First-principles data

MoAl2 (space group Fm-3m) by PBEsol => cell volume per atom 18 Å^3/atom